First-principles data

compound & case & theory & remark & ¹⁷O NMR quadrupolar coupling parameter C_Q [MHz] \\
\hline
InGaZnO4 quenched into the amorphous state at 270 K ps⁻¹ & O atom (bonded to 1 In and 2 Ga; 2.32 Å from the defect) at an O vacancy holding one H (charge +1; as H on metal; the missing O was bonded to 1 In, 1 Ga and 2 Zn; nearest metals Ga at 1.9 Å, Zn at 2.0 Å, In at 2.1 Å, Zn at 2.6 Å and Ga at 3.5 Å) & LAK on r2SCAN geometries & such values missed their lab check; a learned potential made the glass & 5.15 \\